Formula  System  Functional  Remark  Result
gaseous IrFCl3⁺  singlet, cation of: trichlorofluoroiridium  ωB97X-D3(BJ)  -  Hirshfeld charge on the Ir atom 0.66 e; Hirshfeld charge on the F atom -0.07 e; Hirshfeld charge on each Cl atom 0.14 e
gaseous IrBr3⁺  quartet, cation of: iridium tribromide  ωB97X-D3(BJ)  a ground state's spin is unsure  Hirshfeld charge on the Ir atom 0.37 e; least positive Hirshfeld charge on one Br atom 0.18 e; most positive Hirshfeld charge on one Br atom 0.26 e; Hirshfeld spin population on the Ir atom 1.67; lowest Hirshfeld spin population on one Br atom 0.44; highest Hirshfeld spin population on one Br atom 0.45
gaseous Ir(CO)4⁻  singlet, anion of: tetracarbonyliridium  ωB97X-D3(BJ)  -  Hirshfeld charge on the Ir atom -0.15 e; Hirshfeld charge on each carbonyl ligand -0.21 e
gaseous IrCl3  name: iridium trichloride  ωB97X-D3(BJ)  -  Hirshfeld charge on the Ir atom 0.28 e; least positive Hirshfeld charge on one Cl atom -0.10 e; most positive Hirshfeld charge on one Cl atom -0.08 e; Hirshfeld spin population on the Ir atom 1.36; lowest Hirshfeld spin population on one Cl atom 0.13; highest Hirshfeld spin population on one Cl atom 0.26
gaseous Ir(SiH3)(CO)4⁺  doublet, cation of: tetracarbonyl(silyl)iridium  ωB97X-D3(BJ)  -  Hirshfeld charge on the Ir atom 0.10 e; Hirshfeld charge on the silyl ligand 0.11 e; Hirshfeld charge on each carbonyl ligand 0.19 e; Hirshfeld spin population on the Ir atom 0.31; Hirshfeld spin population on the silyl ligand 0.18; Hirshfeld spin population on each carbonyl ligand 0.14
gaseous IrI2⁻  triplet, anion of: iridium diiodide  ωB97X-D3(BJ)  -  Hirshfeld charge on the Ir atom -0.21 e; Hirshfeld charge on each I atom -0.40 e; Hirshfeld spin population on the Ir atom 1.80; Hirshfeld spin population on each I atom 0.10
gaseous IrMeCl  name: chloro(methyl)iridium  ωB97X-D3(BJ)  a ground state's spin is unsure  Hirshfeld charge on the Ir atom 0.20 e; Hirshfeld charge on the methyl ligand -0.01 e; Hirshfeld charge on the Cl atom -0.20 e; Hirshfeld spin population on the Ir atom 0.99; Hirshfeld spin population on the methyl ligand 0.00; Hirshfeld spin population on the Cl atom 0.01
gaseous IrF(CO)3⁻  doublet, anion of: tricarbonylfluoroiridium  ωB97X-D3(BJ)  -  Hirshfeld charge on the Ir atom -0.08 e; Hirshfeld charge on the F atom -0.39 e; least positive Hirshfeld charge on one carbonyl ligand -0.19 e; most positive Hirshfeld charge on one carbonyl ligand -0.17 e; Hirshfeld spin population on the Ir atom 0.16; Hirshfeld spin population on the F atom 0.03
gaseous IrCp  name: (cyclopentadienyl)iridium  ωB97X-D3(BJ)  -  Hirshfeld charge on the Ir atom 0.10 e; Hirshfeld charge on the cyclopentadienyl ligand -0.10 e; Hirshfeld spin population on the Ir atom 1.60; Hirshfeld spin population on the cyclopentadienyl ligand 0.40
gaseous IrH⁺  quartet, cation of: iridium monohydride  ωB97X-D3(BJ)  -  Hirshfeld charge on the Ir atom 0.93 e; Hirshfeld charge on the H atom 0.07 e; Hirshfeld spin population on the Ir atom 2.96; Hirshfeld spin population on the H atom 0.04
gaseous IrH2F⁻  doublet, anion of: fluorodihydridoiridium  ωB97X-D3(BJ)  -  Hirshfeld charge on the Ir atom -0.33 e; Hirshfeld charge on each H atom -0.12 e; Hirshfeld charge on the F atom -0.43 e; Hirshfeld spin population on the Ir atom 0.96; Hirshfeld spin population on each H atom 0.00; Hirshfeld spin population on the F atom 0.04
gaseous IrBr(CO)2  name: bromodicarbonyliridium  ωB97X-D3(BJ)  -  Hirshfeld charge on the Ir atom 0.10 e; Hirshfeld charge on the Br atom -0.17 e; Hirshfeld charge on each carbonyl ligand 0.03 e
gaseous IrCp(CNMe)  name: (cyclopentadienyl)(methyl isocyanide)iridium  ωB97X-D3(BJ)  a ground state's spin is unsure  Hirshfeld charge on the Ir atom -0.04 e; Hirshfeld charge on the cyclopentadienyl ligand -0.05 e; Hirshfeld charge on the methyl isocyanide ligand 0.08 e; Hirshfeld spin population on the Ir atom 1.45; Hirshfeld spin population on the cyclopentadienyl ligand 0.36; Hirshfeld spin population on the methyl isocyanide ligand 0.19
gaseous IrF4  name: iridium tetrafluoride  ωB97X-D3(BJ)  -  Hirshfeld charge on the Ir atom 0.69 e; Hirshfeld charge on each F atom -0.17 e; Hirshfeld spin population on the Ir atom 2.13; Hirshfeld spin population on each F atom 0.22
gaseous Ir(MeCp)(C2H4)2  name: bis(ethylene)(methylcyclopentadienyl)iridium  ωB97X-D3(BJ)  -  Hirshfeld charge on the Ir atom 0.20 e; Hirshfeld charge on the methylcyclopentadienyl ligand 0.04 e; Hirshfeld charge on each ethylene ligand -0.12 e
gaseous Ir(OMe)⁻  doublet, anion of: methoxoiridium  ωB97X-D3(BJ)  a ground state's spin is unsure  Hirshfeld charge on the Ir atom -0.57 e; Hirshfeld charge on the methoxo ligand -0.43 e; Hirshfeld spin population on the Ir atom 0.99; Hirshfeld spin population on the methoxo ligand 0.01
gaseous IrCp(NCMe)⁻  doublet, anion of: (acetonitrile)(cyclopentadienyl)iridium  ωB97X-D3(BJ)  -  Hirshfeld charge on the Ir atom -0.04 e; Hirshfeld charge on the cyclopentadienyl ligand -0.43 e; Hirshfeld charge on the acetonitrile ligand -0.53 e; Hirshfeld spin population on the Ir atom 0.77; Hirshfeld spin population on the cyclopentadienyl ligand 0.21; Hirshfeld spin population on the acetonitrile ligand 0.02
gaseous IrCp(C2Me2)⁺  doublet, cation of: (2-butyne)(cyclopentadienyl)iridium  ωB97X-D3(BJ)  -  Hirshfeld charge on the Ir atom 0.28 e; Hirshfeld charge on the cyclopentadienyl ligand 0.43 e; Hirshfeld charge on the 2-butyne ligand 0.29 e; Hirshfeld spin population on the Ir atom 0.61; Hirshfeld spin population on the cyclopentadienyl ligand 0.24; Hirshfeld spin population on the 2-butyne ligand 0.15
gaseous IrS  name: iridium monosulfide  ωB97X-D3(BJ)  -  Hirshfeld charge on the Ir atom 0.10 e; Hirshfeld charge on the S atom -0.10 e; Hirshfeld spin population on the Ir atom 2.07; Hirshfeld spin population on the S atom 0.93
gaseous IrCl2  name: iridium dichloride  ωB97X-D3(BJ)  -  Hirshfeld charge on the Ir atom 0.27 e; Hirshfeld charge on each Cl atom -0.14 e; Hirshfeld spin population on the Ir atom 2.40; Hirshfeld spin population on each Cl atom 0.30
gaseous IrO4⁺  singlet, cation of: iridium tetroxide  ωB97X-D3(BJ)  -  Hirshfeld charge on the Ir atom 1.19 e; Hirshfeld charge on each O atom -0.05 e
gaseous Ir(Me-amd)2⁻  singlet, anion of: bis(N,N'-dimethylacetamidinato)iridium  ωB97X-D3(BJ)  more diffuse functions might bind the anion more  Hirshfeld charge on the Ir atom -0.15 e; Hirshfeld charge on each N,N'-dimethylacetamidinato ligand -0.43 e
gaseous Ir(C2H4)(CO)⁻  singlet, anion of: carbonyl(ethylene)iridium  ωB97X-D3(BJ)  -  Hirshfeld charge on the Ir atom -0.23 e; Hirshfeld charge on the ethylene ligand -0.41 e; Hirshfeld charge on the carbonyl ligand -0.36 e
gaseous Ir(PF3)3⁺  singlet, cation of: tris(trifluorophosphine)iridium  ωB97X-D3(BJ)  -  Hirshfeld charge on the Ir atom 0.02 e; least positive Hirshfeld charge on one trifluorophosphine ligand 0.32 e; most positive Hirshfeld charge on one trifluorophosphine ligand 0.33 e
gaseous IrMeF⁺  singlet, rearranged, cation of: fluoro(methyl)iridium  ωB97X-D3(BJ)  -  Hirshfeld charge on the Ir atom 0.58 e; Hirshfeld charge on the F atom -0.12 e
gaseous IrCl2Br2⁻  triplet, anion of: dibromodichloroiridium  ωB97X-D3(BJ)  -  Hirshfeld charge on the Ir atom 0.15 e; Hirshfeld charge on each Cl atom -0.29 e; Hirshfeld charge on each Br atom -0.28 e; Hirshfeld spin population on the Ir atom 1.51; Hirshfeld spin population on each Cl atom 0.12; Hirshfeld spin population on each Br atom 0.13
gaseous IrCp(CO)(py)⁺  doublet, cation of: carbonyl(cyclopentadienyl)(pyridine)iridium  ωB97X-D3(BJ)  -  Hirshfeld charge on the Ir atom 0.20 e; Hirshfeld charge on the cyclopentadienyl ligand 0.32 e; Hirshfeld charge on the carbonyl ligand 0.07 e; Hirshfeld charge on the pyridine ligand 0.41 e; Hirshfeld spin population on the Ir atom 0.56; Hirshfeld spin population on the cyclopentadienyl ligand 0.28
gaseous Ir(hfac)(C2H4)⁻  doublet, anion of: (ethylene)(hexafluoroacetylacetonato)iridium  ωB97X-D3(BJ)  -  Hirshfeld charge on the Ir atom -0.02 e; Hirshfeld charge on the hexafluoroacetylacetonato ligand -0.62 e; Hirshfeld charge on the ethylene ligand -0.36 e; Hirshfeld spin population on the Ir atom 0.93; Hirshfeld spin population on the hexafluoroacetylacetonato ligand 0.01; Hirshfeld spin population on the ethylene ligand 0.07
gaseous IrCp(NH3)⁻  doublet, rearranged, anion of: ammine(cyclopentadienyl)iridium  ωB97X-D3(BJ)  -  Hirshfeld charge on the Ir atom -0.37 e; Hirshfeld spin population on the Ir atom 0.93
gaseous IrH(chd)⁺  doublet, cation of: (1,3-cyclohexadiene)hydridoiridium  ωB97X-D3(BJ)  -  Hirshfeld charge on the Ir atom 0.45 e; Hirshfeld charge on the lone H on the central Ir -0.01 e; Hirshfeld charge on the 1,3-cyclohexadiene ligand 0.56 e; Hirshfeld spin population on the Ir atom 0.78; Hirshfeld spin population on the lone H on the central Ir 0.10; Hirshfeld spin population on the 1,3-cyclohexadiene ligand 0.12
gaseous IrMeCl3⁺  singlet, cation of: trichloro(methyl)iridium  ωB97X-D3(BJ)  -  Hirshfeld charge on the Ir atom 0.50 e; Hirshfeld charge on the methyl ligand 0.17 e; Hirshfeld charge on each Cl atom 0.11 e
gaseous IrF5⁺  quartet, cation of: iridium pentafluoride  ωB97X-D3(BJ)  -  Hirshfeld charge on the Ir atom 1.11 e; least positive Hirshfeld charge on one F atom -0.04 e; most positive Hirshfeld charge on one F atom 0.04 e; Hirshfeld spin population on the Ir atom 1.72; lowest Hirshfeld spin population on one F atom 0.16; highest Hirshfeld spin population on one F atom 0.28